## Zr3Mn2Au [P4/mmm]
DFT-PBEsol results
density of electronic states g(E) within roughly 0.4 eV on either side of the Fermi level: 0.907 states/eV per atom

## Sc6Sn2Si [P31m], Ti substituting for Sc (12-fold site), 1 in 18
HISS results
density of electronic states g(E) within roughly 0.4 eV on either side of the Fermi level: 0.599 states/eV per atom
spin polarization ratio near the Fermi energy: -4.01 %
total spin moment per cell: 3.628 μ_B
maximum local spin moment: 1.459 μ_B

## MgTi3C [No. 221], point defect Sn(Mg), 1-in-8 replacement
DFT-HSE06 results
density of electronic states g(E) within roughly 0.4 eV on either side of the Fermi level: 0.428 states/eV per atom

## Ti3Se5 [No. 2], point defect I(Se) (site 3 of 5), 1-in-20 replacement
DFT-PBEsol results
density of electronic states g(E) within roughly 0.4 eV on either side of the Fermi level: 0.599 states/eV per atom

## Ba2Pd3In [R-3m], neutral Pd vacancy, 24-atom cell
TM results
density of electronic states g(E) within roughly 0.4 eV on either side of the Fermi level: 0.594 states/eV per atom

## Y3GeTe2 [No. 12], point defect Hf(Y) (site 2 of 2), 1-in-18 replacement
DFT-HSE06 results
density of electronic states g(E) within roughly 0.4 eV on either side of the Fermi level: 0.301 states/eV per atom

## CrMnAl [No. 107], point defect Nb(Cr), 1-in-9 replacement
DFT-r2SCAN results
density of electronic states g(E) within roughly 0.4 eV on either side of the Fermi level: 0.595 states/eV per atom

## La3CoBi [No. 166], point defect Si(Bi), 1-in-7 replacement
DFT-r2SCAN results
density of electronic states g(E) within roughly 0.4 eV on either side of the Fermi level: 0.837 states/eV per atom

## Mg2In9Ga [No. 123], point defect Sn(Mg), 1-in-4 replacement
DFT (LDA) results
density of electronic states g(E) within roughly 0.4 eV on either side of the Fermi level: 0.432 states/eV per atom

## PdNiCu [No. 107], point defect V(Cu)×, periodic cell with 27 atoms
HSE12s results
density of electronic states g(E) within roughly 0.4 eV on either side of the Fermi level: 0.256 states/eV per atom
spin polarization ratio near the Fermi energy: -9.96 %
maximum local spin moment: 1.012 μ_B

## FeGaGe [No. 70], point defect Si(Ge), 1-in-12 replacement
DFT-r2SCAN results
density of electronic states g(E) within roughly 0.4 eV on either side of the Fermi level: 0.425 states/eV per atom
spin polarization ratio near the Fermi energy: -13.09 %
total spin moment per cell: 17.84 μ_B
maximum local spin moment: 1.830 μ_B

## CoCuAl [No. 11], point defect V(Co)×, periodic cell with 24 atoms
AM05 results
density of electronic states g(E) within roughly 0.4 eV on either side of the Fermi level: 0.791 states/eV per atom
spin polarization ratio near the Fermi energy: -51.35 %
total spin moment per cell: 9.078 μ_B
maximum local spin moment: 1.370 μ_B

## Nb5Fe4Si4 [No. 87], point defect Fe(Si)×, periodic cell with 26 atoms
r2SCAN+rVV10 results
density of electronic states g(E) within roughly 0.4 eV on either side of the Fermi level: 0.638 states/eV per atom
spin polarization ratio near the Fermi energy: -7.09 %
total spin moment per cell: 19.75 μ_B
maximum local spin moment: 2.487 μ_B

## WC-type zirconium monotelluride, point defect Se(Te), 1-in-18 replacement
DFT (LDA) results
density of electronic states g(E) within roughly 0.4 eV on either side of the Fermi level: 0.307 states/eV per atom

## HfPd9Bi2 [No. 123], point defect Bi(i)×, periodic cell with 24 atoms
optPBE-vdW results
density of electronic states g(E) within roughly 0.4 eV on either side of the Fermi level: 0.351 states/eV per atom

## LaCoIn5 [P4/mmm], neutral In-on-Co antisite, 28-atom cell
DFT-PBEsol results
density of electronic states g(E) within roughly 0.4 eV on either side of the Fermi level: 0.481 states/eV per atom